wurtzite AlN (P63mc), vacancy of N next to interstitial H, charge -1, spin 1/2, about C1 symmetry, nucleus: Al with 3 N at 1.90 to 1.92 Å, with the most spin
functional: DD-PBE0 on HSE06 geometries
remark: the isotropic part lacks core polarization
isotropic ²⁷Al hyperfine coupling a: 255 MHz
axial ²⁷Al hyperfine coupling b (A∥ = a + 2b): 17.5 MHz

Zr2Al2O7 glass, reaction Al-O + NH3 → Al-NH2 + H-O of one molecule with one Al-O bond, for a representative 1.78 Å bond between the Al under attack (bound to 5 O) and the leaving-group O (bound to 2 Al and 1 Zr, at 95° and 136° to the bond)
functional: transition-state theory on r2SCAN+rVV10
remark: not checked against measurements; a learned potential made the glass; other bonds change too; the search is unsure in glasses with a metal; the attacked bond doesn't fully break; no tunnelling or back reaction
log10 of the rate constant in s⁻¹ (once the molecule is beside the bond, 400 °C): 6.5
log10 of the rate constant in s⁻¹ (once the molecule is beside the bond, 900 °C): 9.5

gas-phase reaction SnMe3(nPr) → SnMe3 + nPr
functional: a collision-limit estimate on ωB97M(2)//PBE0-D3(BJ)
remark: not checked against measurements
log10 of an upper bound on the high-pressure rate constant in s⁻¹ (200 °C): -11.7
log10 of an upper bound on the high-pressure rate constant in s⁻¹ (300 °C): -6.2
log10 of an upper bound on the high-pressure rate constant in s⁻¹ (400 °C): -2.4

perovskite SrTiO3, (001) film at +2% biaxial strain, space group Ima2
functional: DFT-LDA
remark: not checked against measurements
strain energy relative to the stress-free cell: 38.0 meV per formula unit
mean in-plane stress (positive if tensile): 4.9 GPa

wurtzite GaN with B on 4.17% of the cation sites, (0001) film at +3% biaxial strain, one quasi-random Ga46B2N48 cell, uniform polarization reversal through the layered hexagonal structure
functional: DFT-LDA
spontaneous polarization (half the charge switched along c): 127.9 μC/cm²

borophosphosilicate glass (BPSG) with 3 B and 2 P atoms per 14 Si atoms (Si28B6P4O75 cell), reaction B-O + HF → B-F + H-O of one molecule with one B-O bond, at one 1.37 Å bond chosen for a low-energy saddle point, where the B under attack has 3 O neighbours and the leaving O has 1 B and 1 Si, its other bond lying at 127° to this one
functional: rev-vdW-DF2 on r2SCAN+rVV10 geometries
remark: barely checked against measurements; the glass is a bond-switching model; probably about 0.2 eV too low, to judge by coupled cluster on molecules
transition-state energy (relative to the free gas and the empty glass): 0.58 eV
activation barrier (from the molecule's lowest state beside the bond): 0.97 eV

one Ru atom on free-standing monolayer h-BN with a four-atom hole (one N and its three neighbours) whose 6 rim atoms each carry one H
functional: r2SCAN+rVV10
remark: not checked against measurements; assumes that the spin changes freely
barrier to pass through the sheet from where it lands: 0.85 eV

bond scission of adsorbed H2O that gives OH* and H* on iridium (111)
functional: harmonic transition-state theory on r2SCAN+rVV10//rev-vdW-DF2
remark: the same calculation in rev-vdW-DF2 missed its lab check on barriers
log10 of the forward rate constant in s⁻¹ (200 °C): 4.5
log10 of the forward rate constant in s⁻¹ (300 °C): 5.7
log10 of the forward rate constant in s⁻¹ (400 °C): 6.6
log10 of the backward rate constant in s⁻¹ (300 °C, per site at unit coverages): 7.5
log10 of the reaction probability per collision from the gas (300 °C): -3.6

gas-phase EI fragmentation of Co(allyl) giving Co⁺ + allyl• + 2e⁻
functional: PBE0-D3(BJ)//ωB97X-D3(BJ)
remark: not checked against measurements
thermochemical threshold energy at 0 K: 9.35 eV

zinc blende Ga0.75Sc0.25N with La on 2.08% of the cation sites, stress-free, one quasi-random Ga35Sc12LaN48 cell
functional: HSE06 on r2SCAN+rVV10 geometries
remark: this method missed its lab check
computed band gap (counting any defect levels): 3.25 eV

SiCl2I(a) → SiClI(a) + Cl(a) on the Si-terminated (112) face of the tetragonal polymorph of WSi2
functional: r2SCAN+rVV10//rev-vdW-DF2
remark: the same calculation in rev-vdW-DF2 missed its lab check; the saddle has no imaginary mode on a rigid slab
activation barrier from the adsorbed reactant: 0.11 eV

tetragonal YAu2Si2 (I4/mmm), structure optimized with r2SCAN
functional: r2SCAN + SOC
product ρλ of resistivity and mean free path (constant mean free path, along a): 18.5 ×10⁻¹⁶ Ω m²
product ρλ of resistivity and mean free path (constant mean free path, along c): 15.9 ×10⁻¹⁶ Ω m²
product ρλ of resistivity and mean free path (constant mean free path, from the conductivity's mean over directions): 17.6 ×10⁻¹⁶ Ω m²